Calculated properties

Ba2CaSb2 in P-3m1 was studied in DFT-LDA (remark: doubtful: the gap is so narrow that the bands may be inverted), where its mean electron mass equals 0.39 m_e.